Calculated properties

Task: estimate the PBEsol result for Sn₂Ge₅ (space group #1).
Answer: near-Fermi-level density of states (DOS, window half-width ≈ 0.4 eV) 0.077 states/eV per atom

Q: What does HSE06 give for TiNb₂Hf₂C₅ (space group #160)?
A: The near-Fermi-level density of states (DOS, window half-width ≈ 0.4 eV) is 0.232 states/eV per atom.

Task: estimate the WC result for PdMgSrSi₂ (space group #119).
Answer: near-Fermi-level density of states (DOS, window half-width ≈ 0.4 eV) 0.344 states/eV per atom

Q: What does PBEsol give for a neutral missing lanthanum atom (v_La) in LaCaBa (space group #129) (cell size N_atoms = 24)?
A: The near-Fermi-level density of states (DOS, window half-width ≈ 0.4 eV) is 1.518 states/eV per atom.

Task: estimate the rev-vdW-DF2 result for a titanium atom occupying a hafnium lattice site (Ti_Hf) in AlB2-type HfB₂ (1 in every 8 substituted).
Answer: near-Fermi-level density of states (DOS, window half-width ≈ 0.4 eV) 0.113 states/eV per atom

Task: estimate the HSE06 result for PdBe₁₂ (space group #139).
Answer: near-Fermi-level density of states (DOS, window half-width ≈ 0.4 eV) 0.123 states/eV per atom

Q: What does LDA give for GaIn₅P₂Sb₄ (space group #1)?
A: The near-Fermi-level density of states (DOS, window half-width ≈ 0.4 eV) is 0.074 states/eV per atom.

Task: estimate the LDA result for an antimony atom occupying a cobalt lattice site (Sb_Co) (next to 3 B) in Co₂₃B₆ (space group #225) (1 in every 23 substituted).
Answer: near-Fermi-level density of states (DOS, window half-width ≈ 0.4 eV) 1.180 states/eV per atom, degree of spin polarisation around EF -47.52 %, total spin moment per cell 24.31 μB and max. atomic spin moment ms 1.883 μB